Simulation summary

[HSE06] Ti4MnIr, (110) film, about 8 Å thick, with Co for the outermost Ir: electronic density of states near the Fermi level (within about 0.2 eV) = 0.446 states/eV per atom
[PBEsol] BaMg5Ga2(100) surface (space group Immm), thickness t = 11.2 Å: electronic density of states near the Fermi level (within about 0.2 eV) = 0.546 states/eV per atom